Compound	Space group	System	Functional	Remark	Result
substitutional Cu on one Si site 0.5 Å below the Si-terminated (112) surface of tetragonal MoSi2	-	-	r2SCAN+rVV10 on rescaled rev-vdW-DF2 geometries	the same calculation in rev-vdW-DF2 missed its lab check on pure metals	substitutional energy of Cu at the Si site (μ_Cu and μ_Si from the pure solids) 0.49 eV; energy change on moving the impurity to this site from an equivalent site 4.4 Å below the surface -1.30 eV
bare RuAl(110)	-	Cl atom (in ClGa; bonded to Ga) of reacted GaCl3 (split into ClGa (on Ru) and 2 × Cl (on Al and Ru)), coverage 1.00 per nm²	r2SCAN ΔSCF on r2SCAN+rVV10 geometries	its lab check passed, but had no case like this; other products may be lower; a charge-transfer final state, so the main line may lie higher	Cl 2p3/2 core-level binding energy relative to EF (calibrated against one experimental peak) 198.32 eV
gas-phase protolysis CoCp(CO)2 + HI → CoI(CO)2 + CpH	-	-	r2SCAN-D4//ωB97X-D3(BJ)	the same calculation in ωB97M-V missed its lab check on transition metals' reaction enthalpies	enthalpy change from reactants to products at 298 K 71.0 kJ mol⁻¹
clean (110) facet of Mo	-	reaction [C4H9S]* + Mo(CO)6 → [C4H9S]Mo(CO)5* + CO at a full inhibitor layer of butanethiol (bound by BuSH → C4H9S* + ½ H2; 5.9 per nm²), lateral cell area 1.54 nm², under 10 Pa of gas	transition-state theory on optB88-vdW//r2SCAN+rVV10	not checked against measurements; a structure isn't fully relaxed; from a constrained structure, not a true saddle; with estimated vibrations	base-10 logarithm of the unimolecular rate constant from the adsorbed state in s⁻¹ at 250 °C -42.4
ruthenium in place of an tungsten atom in amorphous WSi2	-	unweighted average over sites	r²SCAN	not checked against measurements; a learned potential made the glass; sites were chosen for an easy hop of the host's atom	Eb(solute–V_W), neighbouring pair, positive for attraction 0.20 eV; barrier to jump into a neighbouring W vacancy 2.20 eV; ΔEa vs W self-diffusion, vacancy hop (barrier difference − binding) -0.54 eV
gas-phase dissociative ionization e⁻ + Hf(tBu)(OMe)3 → Hf(OMe)3⁺ + tBu + 2 e⁻	-	-	PBE0-D3(BJ)//ωB97X-D3(BJ)	not checked against measurements	thermochemical threshold at 0 K 8.70 eV
a single Ru adatom at a B step (with a triangular microfacet), with Ge in every third site of its edge, of Ru(0001)	-	-	transition-state theory on r2SCAN+rVV10 with PBEsol's prefactor	this method missed its lab check on barriers; the adatom is metastable, as it's lower once it enters or rearranges the surface; the program warned about an electronic state; functionals disagree on its spin; the slab's magnetism may be an artefact; the added element's arrangement is assumed; the prefactor is assumed, and may be tenfold off; only a scale, as the barrier is under 3 kT	rate constant k(25 °C) per path for descent of the step by the exchange mechanism 2.6e+11 s⁻¹; rate constant k(100 °C) per path for descent of the step by the exchange mechanism 4.3e+11 s⁻¹; rate constant k(250 °C) per path for descent of the step by the exchange mechanism 7.9e+11 s⁻¹; rate constant k(400 °C) per path for descent of the step by the exchange mechanism 1.1e+12 s⁻¹
the reaction SiI* → I* + Si* on Ni/Si-terminated NiSi(010) (axes b < a < c)	-	-	rev-vdW-DF2	the saddle is mainly another motion than the bond's breaking	d(Si–I) at the transition state for the bond being cleaved 2.59 Å; magnitude of the TS imaginary frequency with the slab atoms held fixed 30 1/cm; net charge on the adsorbate at the saddle point (Bader partitioning) 0.05 e; zero-point vibrational energy correction to the forward reaction barrier -0.01 eV
Si-terminated fluorite NiSi2(111) / 4 atomic planes of hcp Ru(0001) / Si-terminated fluorite NiSi2(111) junction	-	bottom-to-top order, 7:13:7 commensurate interface supercell (surface cells per layer), max. strain 2.2%, layer-to-layer twist of close-packed rows 5°, then 5°, top and bottom electrodes aligned	PBEsol	the same calculation in r2SCAN missed its lab check; an idealized interface	interfacial work of adhesion between Ru and the overlying NiSi2 3.82 J/m²
InGaZnO4 (amorphous, low density, 5.53 g/cm³)	-	Zn atom (bonded to 4 O at 1.97 to 2.05 Å), pristine, quenched model 3	r²SCAN	such values missed their lab check; a learned potential made the glass	⁶⁷Zn quadrupolar coupling constant C_Q 23.2 MHz; quadrupole asymmetry parameter η 0.53
the gas-phase dissociative ionization e⁻ + SiH(NH2) → Si(NH2) + H⁺ + 2 e⁻	-	-	CCSD(T)//ωB97X-D3(BJ)	not checked against measurements	thermochemical threshold at 0 K 16.80 eV
borophosphosilicate glass (BPSG) with 3 B and 2 P atoms per 14 Si atoms (Si28B6P4O75 cell)	-	reaction P-O + H2 → P-H + H-O of one molecule with one P-O bond, for cleavage of an individual 1.56 Å P–O bond chosen for a low-lying transition state, target P bearing 4 O, departing O shared by 1 P and 1 Si, bridging angle 152°	PBE0-D3(BJ) on r2SCAN+rVV10 geometries	the glass is a bond-switching model	theoretical electronic gap of the cell at k = 0 before the gas molecule enters 7.63 eV; theoretical band gap Eg of the simulation cell (Γ point, pre-reactive complex) 7.63 eV; theoretical Γ-point band gap of the product supercell 7.63 eV
Ti(NH3)(a) → Ti(NH2)(a) + H(a) on TiN(100)-N/Ti	-	-	RPBE//rev-vdW-DF2	this method puts whole depositions too far uphill	reaction energy at infinite separation of the adsorbed species -0.27 eV
gaseous Rh(acac)	-	name: (acetylacetonato)rhodium	ωB97M-V//ωB97X-D3(BJ)	a ground state's spin is unsure; spin-contaminated	weight of Rh-centered 5s orbitals in the relaxed anion's excess-electron orbital 55 %; weight of Rh-centered 4d orbitals in the relaxed anion's excess-electron orbital 40 %; excess-electron MO fraction outside the free atoms' occupied AO shells (optimized anion) 5 %; RMS radius of the excess-electron orbital in the relaxed anion 2.1 Å
Heusler Rh2CuSn	-	-	r2SCAN + SOC	not checked against measurements	total Fermi surface area, summed over both spins 22.5 Å⁻²; average carrier speed at the Fermi level 7.07 ×10⁵ m/s; N(EF) 0.401 states/(eV atom)
Si(100)-(2×1), with one H on each dimer atom	-	C atom (in C6H10; bonded to 2 C, and to Si of the surface; one of 2 alike) of reacted 3-hexyne (inserted into a surface Si-Si bond), coverage 0.85 per nm²	PBEsol ΔSCF on r2SCAN+rVV10 geometries	not checked against measurements; other products may be lower	core-level C 1s binding-energy shift (relative to C bonded to 2 C in gaseous hexyne) -1.37 eV
gaseous RuI(CO)4	-	name: tetracarbonyliodoruthenium	B2GP-PLYP-D3(BJ)//ωB97X-D3(BJ)	not checked against measurements; probably a little low, as the bonds to iodine come out too short	vertical EA 2.56 eV; E(neutral) − E(anion) at the anion's equilibrium geometry 3.55 eV
GaF3(01-12) with a single GaF3 unit added	-	reaction Ga* + F* + Hacac(g) → Ga(acac)* + HF(g) at the added Ga atom (originally bonded to 6 F), lateral cell area of 2.01 nm²	HSE06-D3(BJ)//r2SCAN+rVV10	not checked against measurements	ligand uptake energy (negative = exothermic) -0.75 eV
rutile-structured TiO2 with Ti-site co-substitution of 1 Al and 1 P per 16-f.u. supercell	-	minimum-energy configuration among those examined, symmetry P1, at zero applied stress	r2SCAN+rVV10	not checked against measurements; the rutile cell can't hold a distortion that may lower it	ECoN(Al) 6; max. Al displacement from ideal site 0.04 Å; average bond length dav of P 1.554 Å; minimum P bond distance d_min 1.549 Å; ECoN(P) 4; max. P displacement from ideal site 0.66 Å
the aqueous oxidation of the In-Sb bond of In(OH)2(H2O)-SbH2 (a cluster model of InSb) by H2O2	-	3 further explicit waters, etchant at 1 mol/L, multistep oxidation	ωB97M-V/SMD//B3LYP-D4	this method missed its lab check; probably too high, as this functional overestimates saddles with a long O-O bond; includes the metal's uptake of water; the metal may hold too few waters	Gibbs free energy of TS2 (Sb–O bond formation, In–Sb and O–O bond cleavage, H transfer) relative to the separated reactants at 25 °C 112.1 kJ mol⁻¹
an isolated pair of neutral In and I atoms	-	lowest electronic state found, head-on collision, by centre-of-mass energy	scalar-relativistic MP2	not checked against measurements	minimum internuclear distance at a collision energy of 1 eV 2.034 Å; minimum internuclear distance at a collision energy of 3 eV 1.952 Å; minimum internuclear distance at a collision energy of 10 eV 1.776 Å; minimum internuclear distance at a collision energy of 30 eV 1.540 Å; minimum internuclear distance at a collision energy of 100 eV 1.250 Å; minimum internuclear distance at a collision energy of 300 eV 1.001 Å
rutile GeO2	P42/mnm	interstitial Ru, in the lowest form on its migration path	HSE06	a rival form or path lies close; not checked against measurements	lowest principal value of the elastic dipole tensor for q = +2, EF = E_VBM (positive = expansive) 18.5 eV; elastic dipole tensor, middle principal component, q = +2, EF at VBM, positive if the defect expands the lattice 19.9 eV; maximum eigenvalue of the elastic dipole tensor Pij for q = +2 and EF = E_VBM (positive = expansive) 44.0 eV
wurtzite GaN co-doped with Zn (4.17% of cation sites) and Ta (2.08% of cation sites)	-	0 GPa, Ga45Zn2TaN48 quasirandom supercell, single configuration	LDA	not checked against measurements	cell length a 3.162 Å; c lattice parameter 5.148 Å
nickel silicide NiSi2	Fm-3m	freestanding 1.24-nm-thick (111)-oriented thin film, 12 atomic planes, both surfaces ending in Si 0.78 Å above the adjacent Ni plane as cut	PBEsol on rescaled r2SCAN geometries	-	N(EF) 0.357 states/(eV atom)